First-principles data

harmonic transition-state theory on RPBE//rev-vdW-DF2 run on CH3OH* → CH2OH* + H* on Ru(0001) already carrying 5.9 × 10¹⁴ CO/cm², supercell area of 1.02 nm² (remark: any barrier to entering the layer is left out) finished: log10 of the reaction probability per collision from the gas (300 °C, if the layer doesn't block it) = -12.4
harmonic transition-state theory on r²SCAN+rVV10//rev-vdW-DF2 run on reaction Ir(MeCp)(cod)* → Ir(cod)* + (MeCp)* on Ir(111) precovered with 7.4 O per nm², 1.61 nm² cell, cod: 1,5-cyclooctadiene (remark: the same calculation in rev-vdW-DF2 missed its lab check on clean surfaces' barriers; any barrier to entering the layer is left out; DFT didn't follow the whole path; may be too fast, as any rise to the separated fragments isn't counted) finished: log10 of the reaction probability per collision from the gas (300 °C, if the layer doesn't block it) = -4.8